Computed values

Crystal, Symmetry, Case, Theory, Remark, Result
C3HfTa2, "Cmmm, orthorhombic", -, LDA, doubtful: it includes the strain energy of another functional's geometry, energy relative to the ordered I4/mmm structure -4.697 meV/atom
MoW, "Imma, orthorhombic", initial structure: C2/m, revPBE, -, electronic density of states near the Fermi level (within about 0.2 eV) 0.527 states/eV per atom